{"compound": "adsorbate-free Ge(100) with buckled Ge-Ge dimers in a p(2×2) arrangement", "system": "C atom (in C2H6Al; bonded to 3 H and Al; one of 2 alike) of the adsorbed product of the step AlMe3 → AlMe2* + Me*, coverage 0.78 per nm²", "method": "r2SCAN+rVV10", "remark": "the product may have lower forms", "minimum C–H bond length [Å]": 1.09, "longest C-H bond distance [Å]": 1.10, "C–Al bond length [Å]": 1.96, "z coordinate relative to the highest non-hydrogen atom of the slab without adsorbate [Å]": 1.8}
{"compound": "bare (0001) face of beta-Si3N4", "system": "C atom (bonded to 3 H and C; 2.0 Å above the adsorbate-free surface's top heavy atom; one of 7 alike) of intact adsorbed Ti(OiPr)4, coverage 0.67 per nm²", "method": "r2SCAN+rVV10", "remark": "the surface is metastable, as it has a lower form", "minimum C–H bond length [Å]": 1.09, "longest C-H bond distance [Å]": 1.10, "r(C-C) [Å]": 1.52}
{"compound": "α-cristobalite SiO2 (101) with silanol number αOH = 4.9 nm⁻² (single silanols)", "system": "C atom (in a molecule with no bond to the surface; bonded to 3 H and N; one of 4 alike) of intact adsorbed Zr(NEtMe)4, coverage 0.61 per nm²", "method": "r2SCAN+rVV10", "remark": "at best metastable, as a reacted form is lower", "minimum C–H bond length [Å]": 1.09, "longest C-H bond distance [Å]": 1.10, "C–N bond length [Å]": 1.45, "z coordinate relative to the highest non-hydrogen atom of the slab without adsorbate [Å]": 5.7}
{"compound": "0.25 ML O(hcp)/Ru(0001)-(2×2)", "system": "C atom (bonded to 3 H and Pt; C-Pt 2.14 Å) of intact adsorbed Pt(MeCp)Me3, coverage 0.99 per nm²", "method": "r2SCAN+rVV10", "remark": "partly dissociated, with a bond stretched by over 18%", "minimum C–H bond length [Å]": 1.09, "longest C-H bond distance [Å]": 1.14, "z coordinate relative to the highest non-hydrogen atom of the slab without adsorbate [Å]": 1.4}
{"compound": "bare monoclinic HfO2(-111)", "system": "C atom (bonded to 3 H and N; C-N 1.45 Å; one of 7 alike) of intact adsorbed Zr(NMe2)4, coverage 0.76 per nm²", "method": "r2SCAN+rVV10", "minimum C–H bond length [Å]": 1.09, "longest C-H bond distance [Å]": 1.10, "z coordinate relative to the highest non-hydrogen atom of the slab without adsorbate [Å]": 4.1}
{"compound": "OH-terminated β-Ga2O3(010) with 5.8 terminal and 5.8 bridging hydroxyls per nm²", "system": "C atom (in C8H24N4Ta; bonded to 3 H and N; one of 8 alike) of the adsorbed product of the step O-H* + Ta(NMe2)5 → O-Ta(NMe2)4* + HNMe2, coverage 0.73 per nm²", "method": "r2SCAN+rVV10", "remark": "the product may have lower forms", "minimum C–H bond length [Å]": 1.09, "longest C-H bond distance [Å]": 1.10, "C–N bond length [Å]": 1.45, "z coordinate relative to the highest non-hydrogen atom of the slab without adsorbate [Å]": 2.7}
{"compound": "pristine Ta(110)", "system": "C atom (bonded to 3 H and C) of intact adsorbed acetic acid, coverage 0.81 per nm²", "method": "r2SCAN+rVV10", "remark": "at best metastable, as a reacted form is lower", "minimum C–H bond length [Å]": 1.09, "longest C-H bond distance [Å]": 1.10, "r(C-C) [Å]": 1.50, "z coordinate relative to the highest non-hydrogen atom of the slab without adsorbate [Å]": 3.3}
{"compound": "NH-terminated TiN(111) (1 ML of NH on the sites of the next N layer)", "system": "C atom (in C7H13N2Ti; bonded to 3 H and N; one of 2 alike) of the adsorbed product of the step N-Ti(C5H5)(NMe2)2* + NH3 → N-Ti(C5H5)(NH2)(NMe2)* + HNMe2 (earlier: TiCp(NMe2)3 binds at N-H and loses NMe2 as HNMe2), coverage 1.08 per nm²", "method": "r2SCAN+rVV10", "remark": "an idealized termination; the product may have lower forms", "minimum C–H bond length [Å]": 1.09, "longest C-H bond distance [Å]": 1.10, "C–N bond length [Å]": 1.45, "z coordinate relative to the highest non-hydrogen atom of the slab without adsorbate [Å]": 3.2}
{"compound": "hydroxylated monoclinic ZrO2(-111), with 4.5 bridging OH per nm²", "system": "C atom (bonded to 3 H and N; C-N 1.45 Å; one of 9 alike) of intact adsorbed Ta(NMe2)5, coverage 0.75 per nm²", "method": "r2SCAN+rVV10", "remark": "at best metastable, as a reacted form is lower; a bond of the surface opens", "minimum C–H bond length [Å]": 1.09, "longest C-H bond distance [Å]": 1.11, "z coordinate relative to the highest non-hydrogen atom of the slab without adsorbate [Å]": 3.0}
{"compound": "Si(100)-(2×1):F with F–Si–Si–F dimers", "system": "C atom (bonded to 3 H and N; one of 10 alike) of intact adsorbed Ta(NMe2)5, coverage 0.85 per nm²", "method": "r2SCAN+rVV10", "remark": "at best metastable, as a reacted form is lower", "minimum C–H bond length [Å]": 1.09, "longest C-H bond distance [Å]": 1.10, "C–N bond length [Å]": 1.44, "z coordinate relative to the highest non-hydrogen atom of the slab without adsorbate [Å]": 1.2}
{"compound": "fluorinated bixbyite In2O3(111), with 3.4 bridging F per nm²", "system": "C atom (in C3H9Si; bonded to 3 H and Si; one of 3 alike) of reacted SiMe3Cl (split into C3H9FSi (with F from the slab, with no bond to the surface) and Cl (on In)), coverage 0.56 per nm²", "method": "r2SCAN+rVV10", "remark": "other products may be lower", "minimum C–H bond length [Å]": 1.09, "longest C-H bond distance [Å]": 1.10, "C–Si bond length [Å]": 1.85, "z coordinate relative to the highest non-hydrogen atom of the slab without adsorbate [Å]": 1.9}
{"compound": "bare diamond(100), with symmetric dimers (2×1)", "system": "C atom (bonded to 3 H and C) of intact adsorbed acetic acid, coverage 0.99 per nm²", "method": "r2SCAN+rVV10", "remark": "a lower magnetic state wasn't used; at best metastable, as a reacted form is lower", "minimum C–H bond length [Å]": 1.08, "longest C-H bond distance [Å]": 1.09, "r(C-C) [Å]": 1.51, "z coordinate relative to the highest non-hydrogen atom of the slab without adsorbate [Å]": 2.5}